DFT results

La$_{3}$S$_{5}$ (P6$_{3}$/mcm) | r2SCAN | ε$_{2}$ at 3 eV excluding the intraband (Drude) term: 1.6 | ε$_{2}$ at 5 eV excluding the intraband (Drude) term: 9.5
CoCuPd (P4/nmm) | r2SCAN | ε$_{2}$ at 3 eV excluding the intraband (Drude) term: 11 | ε$_{2}$ at 5 eV excluding the intraband (Drude) term: 4.8
LaNiRhSnP (P4/nmm) | r2SCAN | ε$_{2}$ at 0.5 eV excluding the intraband (Drude) term: 48 | ε$_{2}$ at 0.75 eV excluding the intraband (Drude) term: 29 | ε$_{2}$ at 1 eV excluding the intraband (Drude) term: 19 | ε$_{2}$ at 1.25 eV excluding the intraband (Drude) term: 15 | ε$_{2}$ at 1.5 eV excluding the intraband (Drude) term: 15 | ε$_{2}$ at 2 eV excluding the intraband (Drude) term: 12
Ca$_{5}$Cu$_{3}$ (I4/mcm) | r2SCAN | ε$_{2}$ at 3 eV excluding the intraband (Drude) term: 3.9 | ε$_{2}$ at 5 eV excluding the intraband (Drude) term: 2.7
In$_{2}$La$_{6}$NiRu (R$\bar{3}$) | r2SCAN | ε$_{2}$ at 0.5 eV excluding the intraband (Drude) term: 68 | ε$_{2}$ at 0.75 eV excluding the intraband (Drude) term: 48 | ε$_{2}$ at 1 eV excluding the intraband (Drude) term: 32 | ε$_{2}$ at 1.25 eV excluding the intraband (Drude) term: 28 | ε$_{2}$ at 1.5 eV excluding the intraband (Drude) term: 27 | ε$_{2}$ at 2 eV excluding the intraband (Drude) term: 21
AgSn$_{3}$Sr$_{2}$ (Pmm2) | r2SCAN | ε$_{2}$ at 0.5 eV excluding the intraband (Drude) term: 17 | ε$_{2}$ at 0.75 eV excluding the intraband (Drude) term: 18 | ε$_{2}$ at 1 eV excluding the intraband (Drude) term: 11 | ε$_{2}$ at 1.25 eV excluding the intraband (Drude) term: 15 | ε$_{2}$ at 1.5 eV excluding the intraband (Drude) term: 13 | ε$_{2}$ at 2 eV excluding the intraband (Drude) term: 20
Sc8Ag2Zn (C2/m) | r2SCAN | ε$_{2}$ at 3 eV excluding the intraband (Drude) term: 10 | ε$_{2}$ at 5 eV excluding the intraband (Drude) term: 4.1
La3Pt4Ga7 (C2/m) | r2SCAN | ε$_{2}$ at 3 eV excluding the intraband (Drude) term: 11 | ε$_{2}$ at 5 eV excluding the intraband (Drude) term: 8.6
Al$_{3}$MoRu$_{4}$ (P4/mmm) | r2SCAN | ε$_{2}$ at 3 eV excluding the intraband (Drude) term: 27 | ε$_{2}$ at 5 eV excluding the intraband (Drude) term: 9.4
Pt$_{4}$Si$_{3}$TaY$_{2}$ (P$\bar{4}$m2) | r2SCAN | ε$_{2}$ at 0.5 eV excluding the intraband (Drude) term: 51 | ε$_{2}$ at 0.75 eV excluding the intraband (Drude) term: 25 | ε$_{2}$ at 1 eV excluding the intraband (Drude) term: 14 | ε$_{2}$ at 1.25 eV excluding the intraband (Drude) term: 17 | ε$_{2}$ at 1.5 eV excluding the intraband (Drude) term: 16 | ε$_{2}$ at 2 eV excluding the intraband (Drude) term: 12
AlIrY (Pnma) | r2SCAN | ε$_{2}$ at 3 eV excluding the intraband (Drude) term: 17 | ε$_{2}$ at 5 eV excluding the intraband (Drude) term: 6.6
GdPd (Cmcm) | r2SCAN | ε$_{2}$ at 3 eV excluding the intraband (Drude) term: 9.6 | ε$_{2}$ at 5 eV excluding the intraband (Drude) term: 7.1